DFT results

At the r2SCAN + defect scattering theory level, a Si antisite on the Ti site in TiSi2 (space group No. 70) (a < b < c axis setting) (remark: not checked against measurements) shows an average residual resistivity per at.% over crystal directions, dilute limit of 22.5 μΩ cm per at.%, a specific residual resistivity along the a axis (dilute limit) of 22.5 μΩ cm per at.%, a residual resistivity increase per at.% of defects along [010], dilute limit of 21.4 μΩ cm per at.% and an out-of-plane (c-axis) residual resistivity per at.%, dilute limit of 23.6 μΩ cm per at.%.